Computed values

When O on N's site with added H near the interface of Si3N4 on the polar faces of GaN (at a depth of 1.4 Å in GaN, measured from interface 1 between its Ga face (0001) and Si3N4) is calculated with r²SCAN (remark: one site in one model; not checked against measurements), the energy cost of removing the bound H as a free atom with EF at the conduction band edge of GaN is 2.12 eV. When P replacing one Si atom near the interface of the Al2O3/Si(001) stack after H addition (depth 3.2 Å in the Si, upper (001) face against Al2O3, interface 1) is calculated with r²SCAN (remark: one site in one model; includes a wider rearrangement of the stack; not checked against measurements), the binding energy with respect to atomic H (positive = exothermic binding), q = +1 → +1 is 1.16 eV. When P on Si's site with added H near the interface of nitrided SiO2 on the polar faces of 4H-SiC (5.8 Å into the 4H-SiC from interface 1 (4H-SiC Si face (0001), SiO2 nitrided)) is calculated with HISS (remark: one site in one model; the passivant doesn't stay bonded at the defect; not checked against measurements), the energy gained on binding a free H atom with the Fermi level at the top of the 4H-SiC valence band is 1.51 eV. When N on O's site with added H near the interface of amorphous Al2O3 on amorphous InGaZnO4 (6.5 Å into the amorphous InGaZnO4 from interface 1) is calculated with r²SCAN (remark: one site in one model; the passivant doesn't stay bonded at the defect; not checked against measurements), the binding energy with respect to atomic H (positive = exothermic binding), q = 0 → 0 is 4.21 eV and the hydrogen binding energy (positive when bound, relative to the free atom) for EF at the bottom of the conduction band of amorphous InGaZnO4 is 3.37 eV. We ran r²SCAN on an O vacancy with added H near the interface of SiO2 on Si0.75Ge0.25(001) strained to Si (0.4 Å into the a-SiO2 from interface 1) (remark: one site in one model; its depth differs with its charge; not checked against measurements) and found that its binding energy with respect to atomic H (positive = exothermic binding), q = 0 → 0 is 1.60 eV, its energy gain on capture of a neutral H atom from vacuum (Fermi level at the centre of the Si0.75Ge0.25 gap, positive if exothermic) is 1.60 eV and its energy cost of removing the bound H as a free atom with EF at the conduction band edge of Si0.75Ge0.25 is 1.60 eV. When an N vacancy with added H near the SiO2/GaN(1-100) interface (at a depth of 0.5 Å in the GaN from interface 1) is calculated with HISS (remark: one site in one model; the defect moves or rebonds away from this site; includes a wider rearrangement of the stack; the passivant doesn't stay bonded at the defect; its depth differs with its charge; not checked against measurements), the energy cost of removing the bound H as a free atom with the Fermi energy at the valence band edge Ev of GaN is 3.26 eV. When an N vacancy with added H near the Al2O3/GaN(0001) interface (at a depth of 0.9 Å in GaN, measured from interface 2 between its N face (000-1) and Al2O3) is calculated with r²SCAN (remark: one site in one model; not checked against measurements), the binding energy with respect to atomic H (positive = exothermic binding), q = 0 → 0 is 2.42 eV. When carbon on the oxygen site with added hydrogen near the interface of a-HfO2 on a-InGa3Zn2O8 (1.9 Å into the a-InGa3Zn2O8 from interface 1) is calculated with HSE (remark: one site in one model; includes a wider rearrangement of the stack; an unsure charge correction; the passivant doesn't stay bonded at the defect; not checked against measurements), the Eb(H) at EF = EV of a-InGa3Zn2O8 (vs. free H atom, Eb > 0 means bound) is 5.42 eV and the binding energy Eb referenced to an isolated H atom, positive for a bound state, for the Fermi level at the middle of the amorphous InGa3Zn2O8 band gap is 3.99 eV. We ran r²SCAN on B replacing one Si atom near the interface of the Si4O5N2/Si(001) stack after H addition (7.7 Å on the silicon side of interface no. 1) (remark: one site in one model; not checked against measurements) and found that its binding energy with respect to atomic H (positive = exothermic binding), q = -1 → -1 is 1.20 eV, its dissociation energy to release a free H atom with the Fermi level at the VBM of Si (positive if bound) is 2.22 eV, its dissociation energy to release a free H atom with the Fermi level at midgap of Si (positive if bound) is 1.84 eV and its energy gained on binding a free hydrogen atom when the Fermi level lies at the conduction band minimum of silicon is 1.46 eV. When a near-interface V_O–H defect in the a-Al2O3/β-Ga2O3(-201) stack (5.0 Å into the a-Al2O3 from interface 1) is calculated with HSE (remark: one site in one model; a lower structure may be missing; the passivant doesn't stay bonded at the defect; not checked against measurements), the binding energy (positive if bound) relative to a free H atom (Fermi level at the VBM of β-Ga2O3) is 5.08 eV and the binding energy (positive if bound) relative to a free H atom (Fermi level at mid-gap of β-Ga2O3) is 2.99 eV. When an As vacancy with extra H near the Ga-terminated GaAs(001)/Al2O3 interface (depth 1.7 Å in GaAs from interface 1, upper cation-terminated GaAs(001)/Al2O3 interface) is calculated with HSE (remark: one site in one model; the defect moves or rebonds away from this site; includes a wider rearrangement of the stack; its depth differs with its charge; not checked against measurements), the binding energy with respect to atomic H (positive = exothermic binding), q = -2 → -2 is 3.02 eV. When nitrogen on the oxygen site with added hydrogen near the interface of a-SiO2 on a-InGaZnO4 (3.0 Å into the a-InGaZnO4 from interface 1) is calculated with HISS (remark: one site in one model; includes a wider rearrangement of the stack; an unsure charge correction; its depth differs with its charge; the passivant doesn't stay bonded at the defect; not checked against measurements), the binding energy with respect to atomic H (positive = exothermic binding), q = +3 → +3 is 2.85 eV. When nitrogen on the oxygen site with added hydrogen near the interface of a-HfO2 on a-In3GaZn2O8 (2.6 Å into the a-In3GaZn2O8 from interface 1) is calculated with HISS (remark: one site in one model; includes a wider rearrangement of the stack; not checked against measurements), the binding energy with respect to atomic H (positive = exothermic binding), q = +2 → +2 is 4.56 eV. When C on N's site with added H near the interface of pseudomorphic Al0.25Ga0.75N on GaN(0001) (at a depth of 4.2 Å in GaN, measured from interface 1 between its Ga face (0001) and Al0.25Ga0.75N) is calculated with HISS (remark: one site in one model; the passivant doesn't stay bonded at the defect; not checked against measurements), the binding energy with respect to atomic H (positive = exothermic binding), q = +1 → +1 is 2.99 eV. When B_Si associated with H near the interface between SiO2 and Si(001), model 3 (7.7 Å on the silicon side of interface no. 1) is calculated with HSE (remark: one site in one model; not checked against measurements), the binding energy with respect to atomic H (positive = exothermic binding), q = -1 → -1 is 1.02 eV, the dissociation energy to release a free H atom with the Fermi level at the VBM of Si (positive if bound) is 2.29 eV, the dissociation energy to release a free H atom with the Fermi level at midgap of Si (positive if bound) is 1.73 eV and the energy gained on binding a free hydrogen atom when the Fermi level lies at the conduction band minimum of silicon is 1.17 eV. When P replacing one Ge atom near the interface of the GeO2/Ge(001) stack after H addition (3.6 Å on the germanium side of interface no. 1) is calculated with r²SCAN (remark: one site in one model; the passivant doesn't stay bonded at the defect; not checked against measurements), the binding energy with respect to atomic H (positive = exothermic binding), q = -1 → -1 is 1.28 eV. When an N vacancy complexed with added hydrogen near the interface of a Si3N4 film with its Si(001) substrate (0.3 Å into the a-Si3N4 from interface 1) is calculated with HSE (remark: one site in one model; the defect moves or rebonds away from this site; the passivant doesn't stay bonded at the defect; includes a wider rearrangement of the stack; not checked against measurements), the dissociation energy to release a free H atom with the Fermi level at the VBM of Si (positive if bound) is 2.39 eV and the dissociation energy to release a free H atom with the Fermi level at midgap of Si (positive if bound) is 1.83 eV. When N on O's site with added H near the interface of amorphous SiO2 on β-Ga2O3(-201) (depth 3.1 Å in β-Ga2O3 (from interface 1)) is calculated with HISS (remark: one site in one model; not checked against measurements), the binding energy with respect to atomic H (positive = exothermic binding), q = 0 → 0 is 4.42 eV, the binding energy (positive if bound) relative to a free H atom (Fermi level at mid-gap of β-Ga2O3) is 4.07 eV and the binding energy (positive if bound) relative to a free H atom (Fermi level at the CBM of β-Ga2O3) is 1.39 eV. We ran HSE on an As vacancy with added H near the interface of Al2O3 on cation-terminated In0.5Ga0.5As(001) (4.9 Å into the In0.5Ga0.5As from interface 1, the upper cation-terminated (001) face of In0.5Ga0.5As against Al2O3) (remark: one site in one model; includes a wider rearrangement of the stack; not checked against measurements) and found that its binding energy with respect to atomic H (positive = exothermic binding), q = +1 → +1 is 2.07 eV, its binding energy with respect to atomic H (positive = exothermic binding), q = 0 → 0 is 2.86 eV, its energy cost of removing the bound H as a free atom with the Fermi energy at the valence band edge Ev of In0.5Ga0.5As is 2.61 eV, its energy gain on capture of a neutral H atom from vacuum (Fermi level at the centre of the In0.5Ga0.5As gap, positive if exothermic) is 2.35 eV and its energy cost of removing the bound H as a free atom with EF at the conduction band edge of In0.5Ga0.5As is 2.54 eV. When zinc on the indium site with added hydrogen near the interface of a-HfO2 on a-In2O3 (3.1 Å into the a-In2O3 from interface 1) is calculated with r²SCAN (remark: one site in one model; includes a wider rearrangement of the stack; not checked against measurements), the binding energy with respect to atomic H (positive = exothermic binding), q = +2 → +2 is 5.16 eV and the Eb(H) at EF = EV of a-In2O3 (vs. free H atom, Eb > 0 means bound) is 5.16 eV. When an O vacancy with added H near the interface of amorphous Al2O3 on amorphous InGaZn4O7 (0.4 Å into the amorphous Al2O3 from interface 2) is calculated with HISS (remark: one site in one model; the defect moves or rebonds away from this site; a lower state of another sort isn't counted; an unsure charge correction; a lower structure may be missing; the passivant doesn't stay bonded at the defect; includes a wider rearrangement of the stack; not checked against measurements), the Eb(H) at EF = EV of a-InGaZn4O7 (vs. free H atom, Eb > 0 means bound) is 5.38 eV, the binding energy Eb referenced to an isolated H atom, positive for a bound state, for the Fermi level at the middle of the amorphous InGaZn4O7 band gap is 3.69 eV and the hydrogen binding energy (positive when bound, relative to the free atom) for EF at the bottom of the conduction band of amorphous InGaZn4O7 is 1.99 eV. When a V_O–H pair near the monoclinic HfO2(001)/amorphous SiO2 heterointerface (interface 1, 1.5 Å deep in the monoclinic HfO2) is calculated with r²SCAN (remark: one site in one model; the defect moves or rebonds away from this site; includes a wider rearrangement of the stack; not checked against measurements), the binding energy with respect to atomic H (positive = exothermic binding), q = -1 → -1 is 3.21 eV.